Computed values

Within RPBE ΔSCF on r2SCAN+rVV10 geometries, a surface Si atom (bonded to 4 Ni and Si, and to C and B of the adsorbate; level with the adsorbate-free surface's top heavy atom) beside intact adsorbed BMe3 on pristine NiSi(010) in the Pnma setting with b as the smallest lattice parameter (adsorbed at an areal density of 0.89/nm²) (remark: its lab check passed, but had no case like this; the thin slab distorts; the surface is metastable, as it has a lower form) is found to have a Si 2p3/2 core-level binding energy relative to EF (calibrated against one experimental peak) of 100.11 eV and a ΔBE(Si 2p3/2) vs. the substrate peak of 0.43 eV.
A substitutional N impurity at the O site next to a substitutional N impurity at the O site in rhombohedral lanthanum aluminum oxide (space group R-3c) (ground-state structure at each charge state q) was studied in HSE06 (remark: rough, as the host's stress is far from linear; not checked against measurements), where its trace of the relaxation volume tensor for q = +2, EF at the VBM equals 10.2 Å3 and its relaxation volume in charge state +2 with the Fermi level at the conduction band minimum equals 7.3 Å3.
Within rev-vdW-DF2//r2SCAN+rVV10, the etch step (*Ge)3Ge• + BCl3(g) → (*Ge)3GeCl + BCl2(g) (the dangling bond taking Cl from BCl3) on H-Ge(111) surface with each top Ge atom singly terminated (1.25 nm² supercell) (remark: r2SCAN+rVV10 missed its lab check on barriers; a lower path may exist; a state is metallic, and so sensitive to the k-mesh; no saddle was found; semilocal DFT tends to lower or remove radicals' barriers) is found to have an Ea (from the adsorbed state) of 2.15 eV and an overall activation energy (maximum energy rise from any state to any later state, desorption included) of 2.15 eV.
Within PBEsol, Nb diffusion in bulk hcp Ru (remark: the same calculation in r2SCAN missed its lab check) is found to have a relative energy of substitutional Nb, referenced to the most stable Nb state there of 0.00 eV and a relative stability of the Nb_Ru–V_Ru pair (energy above the most stable Nb state there) of 2.90 eV.
Within transition-state theory on r2SCAN+rVV10, the reaction O-SiH(NMe2)2* + OH → O-SiH(NMe2)(OH)* + NMe2 (ligand's substitution by a radical; following O-H* + SiH(NMe2)3 → O-SiH(NMe2)2* + HNMe2; the grafted Si is bonded to one O of the surface) on α-cristobalite SiO2(101) with a single-silanol density of 4.9 nm⁻² (1.63 nm² surface cell) (remark: not checked against measurements; a higher saddle may lie on the way; an electron probably moves, or a bond changes, on adsorption; the products lie above the transition state; the surface has already gained unpaired spins) is found to have a decadic logarithm of the unimolecular rate constant (s⁻¹) for reaction of the adsorbed complex at 100 °C of 10.3, a decadic logarithm of the unimolecular rate constant (s⁻¹) for reaction of the adsorbed complex at 200 °C of 10.9, a decadic logarithm of the unimolecular rate constant (s⁻¹) for reaction of the adsorbed complex at 300 °C of 11.3 and a decadic logarithm of the unimolecular rate constant (s⁻¹) for reaction of the adsorbed complex at 400 °C of 11.6.
the gas-phase ligand exchange Hf(N(CH3)2)3Cp + AlCl3 → Hf(N(CH3)2)3Cl + AlCpCl2 was studied in PW6B95-D3(BJ)//ωB97X-D3(BJ) (remark: not checked against measurements), where its enthalpy change of the reaction at 298 K equals 11.6 kJ/mol.
the gas-phase formation of WO(CH3O)2Cl2 and HCl from WO(CH3O)Cl3 and CH3OH by protonolysis was studied in CCSD(T)//ωB97X-D3(BJ) (remark: the same calculation in ωB97M-V missed its lab check on transition metals' reaction enthalpies), where its enthalpy change of the reaction at 298 K equals -29.8 kJ/mol.
Within r²SCAN, interstitial O in amorphous In-Ga-Zn oxide (In:Ga:Zn = 4:1:1) (Fermi level at the conduction band minimum, against ½O2) (remark: a learned potential made the glass; not checked against measurements, and a related check on crystals missed) is found to have a site-to-site standard deviation of the formation energy in charge state 0 of 0.22 eV.